Task: estimate the r2SCAN+rVV10 result for H2Se adsorbed on α-quartz SiO2(0001) with 9.7 geminal silanols per nm² (coverage 0.70 per nm², intact).
Answer: nearest nonbonded approach of adsorbate Se to surface O 3.38 Å and largest adsorption-induced change in Se-H bond length 0.002 Å